Computed values

Calculations on the reaction O-SnMe3* + NH3 → O-SnMe2(NH2)* + CH4 (co-reactant's ligand exchange; following O-H* + SnMe4 → O-SnMe3* + CH4; the grafted Sn is bonded to one O of the surface) on α-cristobalite SiO2(101) with 4.9 single silanols per nm² (1.63 nm² cell) with HSE06-D3(BJ)//r²SCAN+rVV10 with a CCSD(T) cluster correction (remark: not checked against measurements) yield an initial-state adsorption energy ΔE_ads (negative if energetically favourable) of -0.60 eV, an overall reaction energy ΔE (isolated reactants → isolated products) of -0.51 eV, an energy change on going from infinitely separated reactants to surface-bound products, before any desorb of -0.65 eV and an energy required to desorb the gaseous product of 0.13 eV.